Calculated properties

## P migration toward the interior of IrAl at its Al/Ir-terminated (110) facet, P at 2.0 atoms/nm², initial state the most stable surface site, final state the most stable site 2.15–4.3 Å beneath the surface
rev-vdW-DF2 results
remark: not checked against measurements; a whole plane shifted sideways, so it may depend on the slab's size; a lower route may have been missed; the saddle leads to a state with a displaced host atom
effective barrier for the overall process, ZPE not included: 5.97 eV